DFT results

Calculations on Li₃PuSb₂ [P-3m1] with r2SCAN meta-GGA yield a volume of 22.2 Å³ per atom.
With r2SCAN meta-GGA, we obtain for Mn2NiPt6 [Fmmm] a bulk modulus of 217 GPa.
Calculations on C₆H₅CuOS [P2₁2₁2₁] with r²SCAN + spin-orbit coupling yield a valence spin splitting of 0.00 meV and a conduction spin splitting of 0.00 meV.
Calculations on MnAl₅ [Pmma] with r2SCAN meta-GGA yield a mean spins with what they induce (Mn) of 2.34 μB.